Calculated properties

formula & symmetry & case & theory & remark & result \\
\hline
Nb6WCN6 & P3m1 & - & r2SCAN+SOC & - & mean density of states in a window of roughly ±0.4 eV centred on E$_F$ 0.140 states/eV per atom \\
Ga7P2As2Sb3 & Cm & neutral Sb-on-P antisite (site 2 of 2), 28-atom cell & HSEsol+SOC & - & calculated maximum gap around the Fermi energy 0.571 eV; calculated HOMO-LUMO energy gap ΔE$_{HL}$ 0.571 eV \\
NbNiSn & F-43m & (110) facet, 10.5 Å slab & GGA-PBEsol & - & vacuum work function 4.64 eV \\
BaVAs$_2$O$_8$ & C2/m & (100) facet, 4.1 Å slab & HSE12s & - & largest local magnetic moment (spin contribution) 0.680 Bohr magnetons \\
RhCo$_2$Ni$_3$Al$_6$ & P4mm & Pd atom occupying a Rh lattice site, 1 out of 4 & BEEF-vdW & doubtful & total spin magnetic moment of the cell 0.199 Bohr magnetons \\
Ti$_2$CrAg & P4/mmm & Fe atom occupying a Cr lattice site, 25% Fe substitution & SOGGA & - & mean density of states in a window of roughly ±0.4 eV centred on E$_F$ 0.978 states/eV per atom \\
Cu$_3$AsS$_4$ & I-42m & C atom occupying a S lattice site, 1 out of 16 & r2SCAN+D3(BJ)-ATM & - & mean density of states in a window of roughly ±0.4 eV centred on E$_F$ 0.311 states/eV per atom \\
CuSO$_4$ & P2$_1$/m & 2D sheet, 3L & rev-vdW-DF2 & not the ground state & largest local magnetic moment (spin contribution) 0.584 Bohr magnetons \\